DFT (r2SCAN) run on Rh2FeHf3(101) surface in #123, t_film = 11.9 Å (remark: doubtful) finished: surface energy γ = 2.40 J m-2
r2SCAN+rVV10 run on TaKN2(110) surface in #122, t_film = 4.1 Å finished: surface energy γ = 1.90 J m-2